vacuum-separated Hf0.5Zr0.5O2 (101) slab containing 8 cation planes and constructed from the non-centrosymmetric orthorhombic structure (space group Pca2_1), peroxide-forming O adatoms at a coverage of 3 per 37 Å² on each side, polar axis along [001], Hf and Zr on alternating planes by r2SCAN+rVV10 (remark: not checked against measurements; rough) => energy of a triplet state above the singlet 3.3 eV